DFT results

1. BeHfF₆ (#1): rev-vdW-DF2 volume 11.8 Å³ per atom
2. Cr3Si-type Mo₃Al: DFT (r2SCAN) volume 15.2 Å³ per atom
3. thorium nitride iodide (#129): r2SCAN+D4 volume 26.5 Å³ per atom
4. V₂ReAl₂Si₄ (#21): DFT (r2SCAN) density 6.36 g/cm³, energy above competing phases 47 meV/atom, cohesive energy 5.17 eV/atom, states at Fermi level 0.46 per eV per atom
5. LaCuSi₃ (#107): PBEsol with the coupling to phonons Sommerfeld coefficient γ 7.75 mJ/(mol K²)
6. NaY2AgSe4 (P2/m): r2SCAN, of the electrons alone, at long wavelengths birefringence 0.166, refractive index 2.564
7. vanadium dioxyfluoride (#9): r2SCAN+rVV10 static dielectric constant 12.8
8. NaLiMnSe₂ (#156): DFT (r2SCAN) volume 21.7 Å³ per atom
9. TbMo₆As₂S₆ (#148): DFT (r2SCAN) bulk modulus 86 GPa
10. CaTi₄N₅ (#166): r2SCAN with the coupling to phonons Sommerfeld coefficient γ in r2SCAN 13.66 mJ/(mol K²)
11. lithium hexafluorotantalate (#148): DFT (r2SCAN) electronic permittivity 2.12, lowest optical vibration at Γ 79 cm⁻¹, highest vibration at Γ, with the longitudinal shift 703 cm⁻¹
12. zinc metagermanate ilmenite: DFT (r2SCAN) density 6.26 g/cm³, energy above competing phases 16 meV/atom, cohesive energy 4.53 eV/atom